First-principles data

With PBEsol ΔSCF on HSE06 geometries, we obtain for an O atom (bonded to 2 Si at 1.62 to 1.64 Å with an angle of 145°; 4.3 Å from the defect's centre; 0.9 Å into the amorphous SiO2 from the interface) at an O vacancy (charge 0; 0.9 Å into the Si from the interface) in a stack of SiO2 on Si(001) (model 2) (remark: atoms' shifts narrowly missed their lab check; one small model of the interface) an O 1s chemical shift relative to the same atom in the absence of the defect of 0.03 eV, an initial-state contribution to the O 1s core-level shift relative to the same atom without the defect of 0.03 eV and a contribution of final-state screening to the oxygen 1s XPS shift compared with the same atom without the defect of 0.00 eV. Calculations on Ti_4/c-TaN(100) (clean surface, distorted cubic substrate) with PBEsol (remark: a soft, vacancy-free slab, unlike the real crystal; the same calculation in r2SCAN+rVV10 missed its lab check; reactions weren't searched for, so a lower one may exist) yield an energy of the surface-bond-breaking configuration relative to the lowest-energy intact configuration of -1.49 eV. Calculations on an In atom (neighbours O at 2.05, 2.14, 2.17, 2.32, 2.42 and 2.42 Å; nearest metal Zn at 3.19 Å; 2.65 Å from the defect) at interstitial H (charge +1; as a hydroxyl; nearest metals In at 2.6 Å, In at 2.7 Å, In at 2.7 Å, Zn at 2.8 Å and Ga at 3.2 Å) in amorphous InGaZnO_x (In/Ga/Zn molar ratio 2/1/1) with r2SCAN ΔSCF (remark: not checked against measurements; a learned potential made the glass; without the cell's charged background, about 0.2 eV higher per unit of positive charge) yield a XPS chemical shift ΔE$_{b}$ of the In 3d level relative to its mean in the defect-free film of 0.65 eV. With r2SCAN with semicore states, we obtain for an O atom (bonded to 2 Ga and 2 Zn at 1.89 to 2.17 Å) in amorphous InGaZnO_x (In/Ga/Zn molar ratio 1/3/6) (melt-quench model no. 2, without defects) (remark: such values missed their lab check; a learned potential made the glass) an electric quadrupole coupling constant C_Q of the O-17 nucleus of -2.51 MHz.